RPBE predicts that a Pd adatom on Cu(100) (remark: the same calculation in r2SCAN+rVV10 missed its lab check on barriers) has an E_a for hopping along the fast-diffusion direction of 0.646 eV and an adatom–substrate atom exchange barrier of 0.833 eV.